First-principles data

a-HfO2 with 6.7 F/nm², reaction F* + Hf(MeCp)2Me(OMe) → OMe* + Hf(MeCp)2MeF (Hf(MeCp)2Me(OMe) = methoxo(methyl)bis(methylcyclopentadienyl)hafnium), 1.19 nm² cell by r2SCAN+rVV10 (remark: one patch of a glass that a learned potential made; the saddle may be that of another motion; the slab has a lower form) => transition-state Bader charge of the reacting F atom -0.76 e, transition-state Bader charge of the reacting O atom -1.23 e
TiN (100), bare, TiBr4 adsorbed on a full inhibitor layer of butanethiol (bound by BuSH → C4H9S* + ½ H2; 5.6 per nm²), less one molecule per cell,, 1.78 nm² cell, gas at 10 Pa by transition-state theory on rev-vdW-DF2//r2SCAN+rVV10 (remark: not checked against measurements; the reference layer relaxed to a lower form; with estimated vibrations) => base-10 logarithm of the equilibrium fractional coverage of the intact adsorbate at 400 °C, without reactions -10.7